DFT results

crystal  space group  functional  refractive index at 589 nm for light polarized at 12° to a  n(589 nm) at 36° from c  index of refraction at 589 nm along a principal axis tilted 47° from b
triclinic C$_{17}$H$_{11}$NO$_{4}$  P$\bar{1}$  r2SCAN+rVV10 shifted to the HSE06 gap  1.71  1.88  2.07